Simulation summary

LaLu2NbO7 in Cmcm, no. 63
functional: SevenNet-0 (machine-learned potential)
B0: 132 GPa